DFT results

compound & space group & experimental value & method & remark & result \\
\hline
CuAsTe2 & P-4m2 & - & PET-OMat-S (machine-learned potential) & - & Voigt–Reuss–Hill shear modulus 6.45 GPa; Young's modulus E in the Hill approximation 18.28 GPa; elastic tensor component C11 79.42 GPa; elastic tensor component C12 58.98 GPa; elastic tensor component C13 28.41 GPa; elastic tensor component C33 26.75 GPa \\
Zr4VN5 & R-3m & - & PET-OMat-S (machine-learned potential) & - & Voigt–Reuss–Hill shear modulus 128.2 GPa; Young's modulus E in the Hill approximation 326.0 GPa; elastic tensor component C11 389.9 GPa; elastic tensor component C12 145.2 GPa; elastic tensor component C13 171.7 GPa; elastic tensor component C33 384.1 GPa \\
Cd2Bi2O7 & C2/m & - & PET-MAD-S 1.6 (machine-learned potential) & - & Voigt–Reuss–Hill shear modulus 22.36 GPa; Young's modulus E in the Hill approximation 60.26 GPa; polycrystalline Poisson's ratio ν (Hill average) 0.347; vL (polycrystal) 3.731 km/s; polycrystalline shear wave velocity 1.805 km/s; θD from the mean sound velocity 236.8 K \\
LuCrAsS & P4/nmm & - & PET-OMat-S (machine-learned potential) & doubtful: it relaxed to a cell whose proportions differ from the given one's by over 8% & Voigt–Reuss–Hill shear modulus 20.28 GPa; Young's modulus E in the Hill approximation 52.85 GPa; polycrystalline Poisson's ratio ν (Hill average) 0.303; vL (polycrystal) 3.224 km/s; polycrystalline shear wave velocity 1.713 km/s; θD from the mean sound velocity 209.7 K \\
NaLiTaO2 & Cm & - & PET-OMat-S (machine-learned potential) & - & Voigt–Reuss–Hill shear modulus 33.45 GPa; Young's modulus E in the Hill approximation 88.07 GPa; highest Gamma-point phonon wavenumber of the calculated cell 538.2 cm^-1; polycrystalline Poisson's ratio ν (Hill average) 0.317; vL (polycrystal) 4.441 km/s; polycrystalline shear wave velocity 2.301 km/s \\
MgReN2 & P6_3/mmc & - & PET-MAD-S 1.6 (machine-learned potential) & - & Voigt–Reuss–Hill shear modulus 149.3 GPa; Young's modulus E in the Hill approximation 364.2 GPa; elastic tensor component C11 456.0 GPa; elastic tensor component C12 248.5 GPa; elastic tensor component C13 41.54 GPa; elastic tensor component C33 416.7 GPa \\
InGaAsP & Pmm2 & - & PBEsol & - & Voigt–Reuss–Hill shear modulus 36.49 GPa; Young's modulus E in the Hill approximation 92.76 GPa \\
MnNiV2O7 & C2 & - & SevenNet-l3i5 (machine-learned potential) & not the ground state & Voigt–Reuss–Hill shear modulus 33.40 GPa; Young's modulus E in the Hill approximation 90.75 GPa \\
spinel cadmium aluminum selenide & - & - & PBE & - & Voigt–Reuss–Hill shear modulus 25.92 GPa; Young's modulus E in the Hill approximation 68.45 GPa; elastic tensor component C11 80.12 GPa; elastic tensor component C12 55.07 GPa; elastic tensor component C44 42.00 GPa \\
hexagonal diamond (carbon) & - & C (diamond, Fd-3m): shear modulus = 535.7 GPa, Young's modulus = 1200 GPa (approximate value) & PBEsol & - & Voigt–Reuss–Hill shear modulus 533.3 GPa; Young's modulus E in the Hill approximation 1148 GPa; elastic tensor component C11 1218 GPa; elastic tensor component C12 108.0 GPa; elastic tensor component C13 18.94 GPa \\
cubic barium titanium oxide & - & Young's modulus = 120 GPa (cubic, ceramic, above Tc), C11 = 214 GPa (cubic), C12 = 140 GPa (cubic), C44 = 108 GPa (cubic, single crystal, paraelectric phase); BaTiO3 (tetragonal, P4mm): shear modulus = 67 GPa (polycrystal, 293 K) & PBEsol & - & Voigt–Reuss–Hill shear modulus 116.4 GPa; Young's modulus E in the Hill approximation 287.1 GPa; elastic tensor component C11 316.5 GPa; elastic tensor component C12 111.4 GPa; elastic tensor component C44 126.6 GPa \\
SiH & P-3m1 & - & rev-vdW-DF2 & - & Voigt–Reuss–Hill shear modulus 19.65 GPa; Young's modulus E in the Hill approximation 46.62 GPa; elastic tensor component C11 115.3 GPa; elastic tensor component C12 29.98 GPa; elastic tensor component C13 6.45 GPa \\
KNaLi2Se2 & P4mm & - & PBE & - & Voigt–Reuss–Hill shear modulus 13.56 GPa; Young's modulus E in the Hill approximation 34.19 GPa; elastic tensor component C11 54.95 GPa; elastic tensor component C12 7.70 GPa; elastic tensor component C13 17.99 GPa \\
InGa3Sb4 & Pm & - & PET-MAD-S 1.6 (machine-learned potential) & - & Voigt–Reuss–Hill shear modulus 27.48 GPa; Young's modulus E in the Hill approximation 68.78 GPa; polycrystalline Poisson's ratio ν (Hill average) 0.252; empirically estimated Vickers hardness 4.150 GPa; vL (polycrystal) 3.868 km/s; polycrystalline shear wave velocity 2.228 km/s \\
InGaSb2 & P3m1 & - & MACE-MPA-0 (machine-learned potential) & - & Voigt–Reuss–Hill shear modulus 21.67 GPa; Young's modulus E in the Hill approximation 55.93 GPa; elastic tensor component C11 74.40 GPa; elastic tensor component C12 34.68 GPa; elastic tensor component C13 24.04 GPa; elastic tensor component C33 86.06 GPa \\
Hf2Sn2PI & P4mm & - & PET-OMat-S (machine-learned potential) & - & Voigt–Reuss–Hill shear modulus 33.65 GPa; Young's modulus E in the Hill approximation 89.43 GPa; elastic tensor component C11 121.6 GPa; elastic tensor component C12 80.11 GPa; elastic tensor component C13 51.54 GPa; elastic tensor component C33 177.1 GPa \\
ZrTaNb4N6 & P3m1 & - & MACE-MPA-0 (machine-learned potential) & - & Voigt–Reuss–Hill shear modulus 162.4 GPa; Young's modulus E in the Hill approximation 425.9 GPa; elastic tensor component C11 628.5 GPa; elastic tensor component C12 256.4 GPa; elastic tensor component C13 224.6 GPa; elastic tensor component C33 726.7 GPa \\
ZrSiC2 & P63mc & - & PET-MAD-S 1.6 (machine-learned potential) & - & Voigt–Reuss–Hill shear modulus 70.48 GPa; Young's modulus E in the Hill approximation 184.1 GPa; elastic tensor component C11 263.4 GPa; elastic tensor component C12 87.25 GPa; elastic tensor component C13 114.1 GPa; elastic tensor component C33 269.7 GPa \\
TiNb5 & P2/m & - & PET-OMat-S (machine-learned potential) & - & Voigt–Reuss–Hill shear modulus 19.32 GPa; Young's modulus E in the Hill approximation 55.66 GPa \\
Zn2InGaAl2O8 & Pm & - & MACE-MPA-0 (machine-learned potential) & - & Voigt–Reuss–Hill shear modulus 63.26 GPa; Young's modulus E in the Hill approximation 168.8 GPa \\
CaAg4PSb & R3m & - & PET-MAD-S 1.6 (machine-learned potential) & - & Voigt–Reuss–Hill shear modulus 13.87 GPa; Young's modulus E in the Hill approximation 38.69 GPa; elastic tensor component C11 114.8 GPa; elastic tensor component C12 64.13 GPa; elastic tensor component C13 33.84 GPa; elastic tensor component C33 80.24 GPa \\
La2TiBiO6 & R3 & - & SevenNet-0 (machine-learned potential) & - & Voigt–Reuss–Hill shear modulus 23.76 GPa; Young's modulus E in the Hill approximation 63.53 GPa; elastic tensor component C11 150.5 GPa; elastic tensor component C12 106.1 GPa; elastic tensor component C13 45.36 GPa; elastic tensor component C33 47.39 GPa \\
HfSSe & P2/m & - & PBE+D3(BJ) & - & Voigt–Reuss–Hill shear modulus 27.51 GPa; Young's modulus E in the Hill approximation 66.53 GPa \\
MgO (magnesia) & - & shear modulus = 130 GPa (rock salt, 293 K), Young's modulus = 310 GPa (NaCl type, polycrystal), C11 = 286 GPa (single crystal, 298 K, adiabatic), C12 = 91 GPa (rock-salt), C44 = 148 GPa (single crystal, 298 K, adiabatic) & MACE-MPA-0 (machine-learned potential) & - & Voigt–Reuss–Hill shear modulus 114.3 GPa; Young's modulus E in the Hill approximation 272.7 GPa; elastic tensor component C11 265.5 GPa; elastic tensor component C12 88.88 GPa; elastic tensor component C44 135.9 GPa \\
Sc2FeSe4 & Fd-3m & - & PET-OMat-S (machine-learned potential) & - & Voigt–Reuss–Hill shear modulus 15.70 GPa; Young's modulus E in the Hill approximation 43.38 GPa; elastic tensor component C11 83.46 GPa; elastic tensor component C12 49.57 GPa; elastic tensor component C44 14.92 GPa; polycrystalline Poisson's ratio ν (Hill average) 0.381 \\
HfWO5 & Pmma & - & CHGNet 0.3.0 (machine-learned potential) & - & Voigt–Reuss–Hill shear modulus 80.02 GPa; Young's modulus E in the Hill approximation 211.6 GPa; polycrystalline Poisson's ratio ν (Hill average) 0.322; vL (polycrystal) 6.154 km/s; polycrystalline shear wave velocity 3.153 km/s; θD from the mean sound velocity 446.8 K \\
In2AsAlN4 & Pm & - & PET-OMat-S (machine-learned potential) & - & Voigt–Reuss–Hill shear modulus 40.34 GPa; Young's modulus E in the Hill approximation 107.7 GPa; polycrystalline Poisson's ratio ν (Hill average) 0.335; vL (polycrystal) 5.428 km/s; polycrystalline shear wave velocity 2.704 km/s; θD from the mean sound velocity 369.7 K \\
In4Se3S & P3m1 & - & MACE-MPA-0+D3(BJ) (machine-learned potential) & - & Voigt–Reuss–Hill shear modulus 14.77 GPa; Young's modulus E in the Hill approximation 37.45 GPa; elastic tensor component C11 69.21 GPa; elastic tensor component C12 27.27 GPa; elastic tensor component C13 9.34 GPa; elastic tensor component C33 34.09 GPa \\
Y2Ni2SiTe & R3m & - & PET-OMat-S (machine-learned potential) & - & Voigt–Reuss–Hill shear modulus 47.13 GPa; Young's modulus E in the Hill approximation 119.4 GPa; elastic tensor component C11 146.1 GPa; elastic tensor component C12 50.22 GPa; elastic tensor component C13 62.01 GPa; elastic tensor component C33 127.9 GPa \\
2H beta-gallium(II) selenide & - & - & PBE+D3(BJ) & - & Voigt–Reuss–Hill shear modulus 19.26 GPa; Young's modulus E in the Hill approximation 47.91 GPa; relative energy vs. the P-6m2 polymorph 0.70 meV/atom \\
ScTaO4 (scandium tantalate) & Cmmm & - & MACE-MPA-0 (machine-learned potential) & - & Voigt–Reuss–Hill shear modulus 89.82 GPa; Young's modulus E in the Hill approximation 232.3 GPa; polycrystalline Poisson's ratio ν (Hill average) 0.293; vL (polycrystal) 6.825 km/s; polycrystalline shear wave velocity 3.691 km/s; θD from the mean sound velocity 533.2 K \\
GeHf5N8 & Pm & - & PET-MAD-S 1.6 (machine-learned potential) & - & Voigt–Reuss–Hill shear modulus 40.82 GPa; Young's modulus E in the Hill approximation 109.6 GPa; polycrystalline Poisson's ratio ν (Hill average) 0.343; vL (polycrystal) 4.510 km/s; polycrystalline shear wave velocity 2.205 km/s; θD from the mean sound velocity 297.6 K \\